r2SCAN+rVV10 predicts that EuSO4 (space group Cmcm, orthorhombic) has a computed volume deformation potential aV of the bandgap of -1.00 eV, a pressure derivative of the band gap of 16.1 meV per GPa, a computed derivative of the smallest direct bandgap with respect to ln V of -1.00 eV and an increase in the magnetic moments when the cell volume grows by 1% of 0.00 %.
r²SCAN predicts that LiAlS2 (space group I-42d, tetragonal) has a computed volume deformation potential aV of the bandgap of 2.22 eV, a pressure derivative of the band gap of -45.1 meV per GPa and a computed derivative of the smallest direct bandgap with respect to ln V of 2.22 eV.
r²SCAN gives RbAlF4 (space group P4/mbm, tetragonal) a computed volume deformation potential aV of the bandgap of -5.91 eV, a pressure derivative of the band gap of 114.2 meV per GPa and a computed derivative of the smallest direct bandgap with respect to ln V of -6.48 eV.
r2SCAN+rVV10 gives KNaAu2Se2 (space group P2_1/m, monoclinic) a computed volume deformation potential aV of the bandgap of 0.04 eV, a pressure derivative of the band gap of -2.3 meV per GPa and a computed derivative of the smallest direct bandgap with respect to ln V of -0.16 eV.
r2SCAN+rVV10 predicts that Au2O(PO4) (space group P-1, triclinic) has a computed volume deformation potential aV of the bandgap of -0.16 eV, a pressure derivative of the band gap of 8.5 meV per GPa and a computed derivative of the smallest direct bandgap with respect to ln V of 0.00 eV.
r²SCAN gives K3RhF6 (space group Fm-3m, cubic) a computed volume deformation potential aV of the bandgap of -1.79 eV, a pressure derivative of the band gap of 41.4 meV per GPa and a computed derivative of the smallest direct bandgap with respect to ln V of -1.79 eV.
r²SCAN gives t-ZrO2 a computed volume deformation potential aV of the bandgap of -0.77 eV, a pressure derivative of the band gap of 4.3 meV per GPa and a computed derivative of the smallest direct bandgap with respect to ln V of -1.05 eV.
r2SCAN+rVV10 gives Rb2ScSbSe4 (space group P2/m) a computed volume deformation potential aV of the bandgap of -0.39 eV, a pressure derivative of the band gap of 9.1 meV per GPa and a computed derivative of the smallest direct bandgap with respect to ln V of -0.73 eV.
r²SCAN predicts that RbBi2F7 (space group Cmm2) has a computed volume deformation potential aV of the bandgap of 3.86 eV, a pressure derivative of the band gap of -129.2 meV per GPa and a computed derivative of the smallest direct bandgap with respect to ln V of -1.94 eV.
GGA-PBE gives KCu3S2 (space group P-3m1) a computed volume deformation potential aV of the bandgap of 2.30 eV, a pressure derivative of the band gap of -155.0 meV per GPa and a computed derivative of the smallest direct bandgap with respect to ln V of 1.30 eV.
r²SCAN gives Cs2HgSiF6 (space group Fm-3m, cubic) a computed volume deformation potential aV of the bandgap of 0.87 eV, a pressure derivative of the band gap of -39.5 meV per GPa and a computed derivative of the smallest direct bandgap with respect to ln V of 0.39 eV.